{"formula": "LiSi2N3", "sg": "Cmc2_1, no. 36", "case": "(110) surface, 13.7 Å film", "xc": "DFT (LDA)", "electron affinity [eV]": 2.2}
{"formula": "Mg4ZnO5", "case": "(100) film, about 9 Å thick ({211} on the underlying cubic axes)", "xc": "hybrid DFT (HSE06)", "electron affinity [eV]": 4.0}
{"formula": "pyrite iridium oxide", "case": "(110) surface, 3.4 Å film", "xc": "DFT (r2SCAN)", "electron affinity [eV]": 5.0}
{"formula": "CdZn2Se3", "sg": "Imm2, no. 44", "case": "(010) surface, 6.2 Å film", "xc": "PBEsol+D3(BJ)", "electron affinity [eV]": 3.7}